With SevenNet-l3i5+D3(BJ) (machine-learned potential), we obtain for Zn4SnSiO8 (#82) a formation energy per atom of -1.7 eV per atom.

With rev-vdW-DF2, we obtain for Hf2CTe2 (#139) a formation energy per atom of -0.5 eV per atom.

Calculations on Mg2SnSiO6 (#8) with DFT (PBEsol) yield a formation energy per atom of -2.4 eV per atom.

Calculations on Ta5Ti2C6Si (R3m) with DFT (r2SCAN) yield a formation energy per atom of -0.8 eV per atom.

With DFT (LDA), we obtain for Ca2BiTaO6 (#123) a formation energy per atom of -2.5 eV per atom.

With DFT (PBE), we obtain for Ag6AlSn (Pmm2) a formation energy per atom of 0.0 eV per atom.

Calculations on Al3P2As (#44) with DFT (PBEsol) yield a formation energy per atom of -0.5 eV per atom.

With DFT (PBEsol), we obtain for Nb2SiN (#123) a formation energy per atom of -0.4 eV per atom.

Calculations on Co4SO7 (#119) with PBE+U yield a formation energy per atom of -1.1 eV per atom.

Calculations on TiNbN2 (#141) with PET-OMat-S (machine-learned potential) yield a formation energy per atom of -1.3 eV per atom.

Calculations on NiTi austenite with DFT (PBEsol) yield a formation energy per atom of -0.4 eV per atom. When it is measured, the formation enthalpy is -15.9 kcal/mol (CsCl type, 298 K).

Calculations on SrAl2TiO6 (#121) with DFT (r2SCAN) yield a formation energy per atom of -3.1 eV per atom.

Calculations on TiTaAl6 (P4/mmm) with DFT (r2SCAN) (remark: doubtful: it includes the strain energy of another functional's geometry) yield a formation energy per atom of -0.4 eV per atom.

Calculations on CsCl-type LiAg (Pm-3m) with DFT (LDA) yield a formation energy per atom of -0.2 eV per atom.

With revTPSS, we obtain for Pt2Co2SiGe3 (#6) a formation energy per atom of -0.5 eV per atom.

With PBE+U, we obtain for Tl2CuVO4 (#4) a formation energy per atom of -1.6 eV per atom.